Simulation summary

- tetragonal LiHgPS4 [I-4, no. 82]: r²SCAN mean on site force constant (Li) 45 N/m, mean on site force constant (Hg) 67 N/m, mean on site force constant (P) 364 N/m, mean on site force constant (S) 150 N/m
- NbO2 [P-1]: r²SCAN vibrational free energy (50 K) 68 meV/atom, vibrational free energy (100 K) 67 meV/atom, vibrational free energy (200 K) 59 meV/atom, vibrational free energy (298 K) 44 meV/atom, vibrational free energy (600 K) -38 meV/atom, vibrational free energy (1000 K) -202 meV/atom
- chalcopyrite ZnSiAs2 [I-42d, no. 122]: r²SCAN powder d 76.1 pm/V, largest d with pump and harmonic polarised alike 104 pm/V, Miller ratio 0.076 pm/V
- monoclinic MgV2O2F8 [C2/m, no. 12]: r²SCAN and r²SCAN+rVV10 static dielectric constant 4.6
- tetragonal Er2Mg2Ru [I4/mmm, no. 139]: r²SCAN highest mode slope 9.5 cm-1/GPa, highest mode Gruneisen parameter 2.22, least Gruneisen parameter of modes from 50 cm-1 0.7, bulk modulus 55 GPa
- monoclinic ordered Hf0.5Ti0.5S2 [C2/m, no. 12], holes: r²SCAN with spin–orbit coupling (remark: The undoped crystal's own electrons and holes change the coefficient by 10 μV/K or more up to 10¹⁸ per cm³ at 600 K and up to 10¹⁹ at 900 K, and the second set's often at heavier doping and lower temperature too. Those values hang on the gap, and on giving electrons and holes the same relaxation time. r2SCAN usually makes a gap too narrow. HSE06 gives these bands a gap of 1.09 eV) Seebeck coefficient at 600 K (doping 1e+18 per cm³) 329 μV/K, Seebeck coefficient at 600 K (doping 1e+19 per cm³) 452 μV/K, Seebeck coefficient at 600 K (doping 1e+20 per cm³) 266 μV/K, Seebeck coefficient at 600 K (doping 1e+21 per cm³) 99 μV/K
- tetragonal SrLaCrO4 [I4mm, no. 107]: r²SCAN+U highest phonon frequency 788 cm-1, highest longitudinal phonon frequency at gamma 725 cm-1, mean phonon frequency 308 cm-1, Debye temperature of the mean phonon frequency 590 K, widest phonon gap 29 cm-1, zero point energy 57.2 meV/atom
- orthorhombic CuGaS2 [Pmn21, no. 31]: r²SCAN rms displacement at 298 K (Cu, a) 0.119 Å, rms displacement at 298 K (Cu, b) 0.130 Å, rms displacement at 298 K (Cu, c) 0.127 Å, rms displacement at 298 K (Ga, a) 0.098 Å, rms displacement at 298 K (Ga, b) 0.093 Å, rms displacement at 298 K (Ga, c) 0.095 Å